Pd4NiCr (C2/m)
functional: r2SCAN meta-GGA
magnitude of the Ni quadrupole coupling constant: 10.5 MHz
highest nuclear quadrupole resonance frequency of nickel: 5.59 MHz

PdIrNi2 (P4/mmm)
functional: r2SCAN meta-GGA
magnitude of the Ir quadrupole coupling constant: 141 MHz
highest nuclear quadrupole resonance frequency of iridium: 70.3 MHz

Ga3Ir2V3 (P-62m)
functional: r2SCAN meta-GGA
magnitude of the Ir quadrupole coupling constant: 223 MHz
highest nuclear quadrupole resonance frequency of iridium: 112 MHz

PdIrLaSi2 (I-4m2)
functional: r2SCAN meta-GGA
magnitude of the Ir quadrupole coupling constant: 294 MHz
highest nuclear quadrupole resonance frequency of iridium: 147 MHz

Au2PdSr6 (Pnnm)
functional: r2SCAN meta-GGA
magnitude of the Au quadrupole coupling constant: 62.8 MHz
highest nuclear quadrupole resonance frequency of gold: 32.2 MHz

OsBaH9 (P63/mmc)
functional: r2SCAN meta-GGA
magnitude of the Os quadrupole coupling constant: 45.7 MHz
highest nuclear quadrupole resonance frequency of osmium: 22.9 MHz

IrLaSi3 (I4mm)
functional: r2SCAN meta-GGA
magnitude of the Ir quadrupole coupling constant: 212 MHz
highest nuclear quadrupole resonance frequency of iridium: 106 MHz

Ga6IrLa (P4/mmm)
functional: r2SCAN meta-GGA
magnitude of the Ir quadrupole coupling constant: 119 MHz
highest nuclear quadrupole resonance frequency of iridium: 59.5 MHz

AuAg3Sc (Cm)
functional: r2SCAN meta-GGA
magnitude of the Au quadrupole coupling constant: 129 MHz
highest nuclear quadrupole resonance frequency of gold: 64.6 MHz

In4AuBa (Cmcm)
functional: r2SCAN meta-GGA
magnitude of the Au quadrupole coupling constant: 24.5 MHz
highest nuclear quadrupole resonance frequency of gold: 13.6 MHz

GaCr2V (P42/mmc)
functional: r2SCAN meta-GGA
magnitude of the Cr quadrupole coupling constant: 4.89 MHz
highest nuclear quadrupole resonance frequency of chromium: 2.58 MHz
Ga-site Vzz: -2.71 ×10²¹ V/m²
Ga quadrupolar asymmetry parameter ηQ: 0.93
magnitude of the Ga quadrupole coupling constant: 11.2 MHz
highest nuclear quadrupole resonance frequency of gallium: 6.36 MHz

La2Au3Zn6 (P-62m)
functional: r2SCAN meta-GGA
magnitude of the Au quadrupole coupling constant: 388 MHz
highest nuclear quadrupole resonance frequency of gold: 194 MHz

AuV6 (R-3)
functional: r2SCAN meta-GGA
magnitude of the Au quadrupole coupling constant: 49.4 MHz
highest nuclear quadrupole resonance frequency of gold: 24.7 MHz

Al2AuPd2 (P4/mbm)
functional: r2SCAN meta-GGA
magnitude of the Au quadrupole coupling constant: 130 MHz
highest nuclear quadrupole resonance frequency of gold: 64.9 MHz

HgSrO2 (R-3m)
functional: r2SCAN meta-GGA
magnitude of the Hg quadrupole coupling constant: 734 MHz
highest nuclear quadrupole resonance frequency of mercury: 367 MHz

HgCu2GeSe2S2 (C2)
functional: r2SCAN meta-GGA
magnitude of the Hg quadrupole coupling constant: 92.5 MHz
highest nuclear quadrupole resonance frequency of mercury: 46.3 MHz

ScAu2Ge (Cmcm)
functional: r2SCAN meta-GGA
magnitude of the Au quadrupole coupling constant: 127 MHz
highest nuclear quadrupole resonance frequency of gold: 69.3 MHz

La6NiAu2N (P21/c)
functional: r2SCAN meta-GGA
magnitude of the Au quadrupole coupling constant: 205 MHz
highest nuclear quadrupole resonance frequency of gold: 112 MHz

BaAuZn11 (C2/m)
functional: r2SCAN meta-GGA
magnitude of the Au quadrupole coupling constant: 52.3 MHz
highest nuclear quadrupole resonance frequency of gold: 26.2 MHz

Al4IrNiSc2 (Amm2)
functional: r2SCAN meta-GGA
magnitude of the Ir quadrupole coupling constant: 83.9 MHz
highest nuclear quadrupole resonance frequency of iridium: 43.0 MHz

Ir2NiMg3 (Cmmm)
functional: r2SCAN meta-GGA
magnitude of the Ir quadrupole coupling constant: 78.6 MHz
highest nuclear quadrupole resonance frequency of iridium: 39.5 MHz

Ir3K2O9 (I23)
functional: r2SCAN meta-GGA
magnitude of the Ir quadrupole coupling constant: 409 MHz
highest nuclear quadrupole resonance frequency of iridium: 218 MHz

Ir2Mg2B (Cmmm)
functional: r2SCAN meta-GGA
magnitude of the Ir quadrupole coupling constant: 441 MHz
highest nuclear quadrupole resonance frequency of iridium: 242 MHz

Au2CsAsS4 (I222)
functional: r2SCAN+rVV10
magnitude of the Au quadrupole coupling constant: 644 MHz
highest nuclear quadrupole resonance frequency of gold: 325 MHz